DFT results

MgCdGe2P4 [I-4]; GIPAW in r2SCAN-L, on the structure from r2SCAN; δ(²⁵Mg) 68.0 ppm